{"compound": "amorphous InGaZnO4 (cooled at 3 K/ps)", "system": "Zn atom (bonded to 4 O; 3.47 Å from the defect) at interstitial H (charge -1; as H on metal; nearest metals Zn at 1.7 Å, In at 1.8 Å, In at 2.8 Å, Ga at 3.3 Å and Zn at 3.5 Å)", "method": "LAK on r²SCAN geometries", "remark": "such values missed their lab check; a learned potential made the glass; usually not the lowest form at this charge", "⁶⁷Zn C_Q [MHz]": 10.4}
{"compound": "amorphous Ga-Zn oxide (Ga:Zn = 1:1)", "system": "Zn atom (neighbours O at 1.97, 1.98 and 2.06 Å; H at 1.65 Å; nearest metal Ga at 2.93 Å; 1.65 Å from the defect) at interstitial H (charge -1; as H on metal; nearest metals Zn at 1.7 Å, Zn at 1.9 Å, Ga at 2.4 Å, Ga at 3.2 Å and Zn at 3.3 Å)", "method": "LAK on r²SCAN geometries", "remark": "such values missed their lab check; a learned potential made the glass; usually not the lowest form at this charge", "⁶⁷Zn C_Q [MHz]": 26.2, "η_Q": 0.28}
{"compound": "amorphous In-Ga-Zn oxide (In:Ga:Zn = 1:4:1)", "system": "Zn atom (bonded to 5 O; 3.76 Å from the defect) at interstitial H (charge +1; as a hydroxyl; nearest metals Ga at 2.5 Å, In at 2.7 Å, Ga at 2.8 Å, In at 3.1 Å and Ga at 3.2 Å)", "method": "LAK on r²SCAN geometries", "remark": "such values missed their lab check; a learned potential made the glass; the sign means little, as η is near 1", "⁶⁷Zn C_Q [MHz]": -26.3}
{"compound": "amorphous indium gallium zinc oxide with an atomic ratio of In:Ga:Zn = 1:1:4", "system": "Zn atom (bonded to 4 O; 2.47 Å from the defect) at an O vacancy (charge 0; the missing O was bonded to 1 In and 3 Zn; nearest metals Zn at 1.5 Å, Zn at 1.7 Å, In at 1.9 Å, Zn at 2.5 Å and Zn at 3.6 Å)", "method": "r2SCAN", "remark": "such values missed their lab check; a learned potential made the glass", "⁶⁷Zn C_Q [MHz]": 28.2, "η_Q": 0.29}
{"compound": "amorphous In-Ga-Zn oxide (In:Ga:Zn = 2:2:1)", "system": "Zn atom (bonded to 4 O; 3.75 Å from the defect) at interstitial H (charge -1; as H on metal; nearest metals Ga at 1.7 Å, Zn at 1.7 Å, In at 3.0 Å, Ga at 3.0 Å and In at 3.2 Å)", "method": "LAK on r²SCAN geometries", "remark": "such values missed their lab check; a learned potential made the glass; usually not the lowest form at this charge; includes a lasting rearrangement of the glass", "⁶⁷Zn C_Q [MHz]": 16.0}
{"compound": "amorphous indium gallium zinc oxide with an atomic ratio of In:Ga:Zn = 1:1:2", "system": "Zn atom (bonded to 4 O; 2.41 Å from the defect) at an O vacancy (charge +2; the missing O was bonded to 2 In and 2 Zn; nearest metals In at 2.0 Å, Zn at 2.4 Å, In at 2.5 Å, Zn at 3.2 Å and Zn at 3.3 Å)", "method": "LAK on r²SCAN geometries", "remark": "such values missed their lab check; a learned potential made the glass; includes a lasting rearrangement of the glass", "⁶⁷Zn C_Q [MHz]": -26.7}
{"compound": "amorphous Ga-Zn-O with Ga:Zn = 1:5", "system": "Zn atom (bonded to 3 O at 1.85 to 1.91 Å), defect-free, quenched sample 1", "method": "r2SCAN", "remark": "such values missed their lab check; a learned potential made the glass", "⁶⁷Zn C_Q [MHz]": 55.2, "η_Q": 0.32}
{"compound": "amorphous In-Ga-Zn oxide (In:Ga:Zn = 1:3:6)", "system": "Zn atom (bonded to 4 O at 1.83 to 2.10 Å), defect-free, quenched sample 4", "method": "LAK on r²SCAN geometries", "remark": "such values missed their lab check; a learned potential made the glass", "⁶⁷Zn C_Q [MHz]": -27.8}
{"compound": "amorphous indium gallium zinc oxide with an atomic ratio of In:Ga:Zn = 1:3:2", "system": "Zn atom (bonded to 5 O; 2.45 Å from the defect) at interstitial H (charge -1; as a hydroxyl; nearest metals Zn at 2.4 Å, In at 2.7 Å, In at 2.8 Å, Ga at 2.8 Å and Ga at 3.0 Å)", "method": "HSE06 on r²SCAN geometries", "remark": "such values missed their lab check; a learned potential made the glass; it may ionize in a larger cell; metals trap two of the electrons, and in HSE06 such forms are almost never as stable as charge +1", "⁶⁷Zn C_Q [MHz]": -17.8}
{"compound": "amorphous In-Zn-O with In:Zn = 1:3", "system": "Zn atom (bonded to 4 O; 2.66 Å from the defect) at interstitial H (charge +1; as a hydroxyl; nearest metals Zn at 2.3 Å, In at 2.5 Å, Zn at 2.7 Å, Zn at 2.7 Å and Zn at 2.8 Å)", "method": "HSE06 on r²SCAN geometries", "remark": "such values missed their lab check; a learned potential made the glass; includes a lasting rearrangement of the glass; the sign means little, as η is near 1", "⁶⁷Zn C_Q [MHz]": -19.3}
{"compound": "amorphous indium gallium zinc oxide with an atomic ratio of In:Ga:Zn = 3:2:1", "system": "Zn atom (bonded to 4 O at 1.94 to 2.20 Å), defect-free, quenched sample 2", "method": "LAK on r²SCAN geometries", "remark": "such values missed their lab check; a learned potential made the glass", "⁶⁷Zn C_Q [MHz]": 25.0}
{"compound": "amorphous In-Zn-O with In:Zn = 1:2", "system": "Zn atom (bonded to 4 O; 4.00 Å from the defect) at an O vacancy (charge +2; the missing O was bonded to 3 In and 1 Zn; nearest metals In at 2.3 Å, Zn at 2.5 Å, In at 2.7 Å, In at 3.2 Å and In at 3.3 Å)", "method": "LAK on r²SCAN geometries", "remark": "such values missed their lab check; a learned potential made the glass; the sign means little, as η is near 1", "⁶⁷Zn C_Q [MHz]": 18.1}